K<sub>6</sub>IBr<sub>3</sub>Cl<sub>2</sub> in C2/m | r²SCAN+rVV10 | hole effective mass at 12° from the c* axis 1.7 m0 | effective mass of holes at 12° to the a-axis 6.6 m0 | hole eff. mass (b direction) 8.1 m0